Computed values

| Formula | Space group | Case | Functional | Remark | Total magnetisation of a 2-atom cell strained 27.5% in tension [Bohr magnetons] | Total magnetisation of a 2-atom cell strained 30% in tension [Bohr magnetons] | Total magnetisation of a 2-atom cell strained 32.5% in tension [Bohr magnetons] | Total magnetisation of a 2-atom cell strained 35% in tension [Bohr magnetons] |
|---|---|---|---|---|---|---|---|---|
| hexagonal Co | P6_3/mmc | under [0001] uniaxial tensile stress | PBEsol | past the first instability in PBEsol | 3.5 | 3.51 | 3.52 | 3.53 |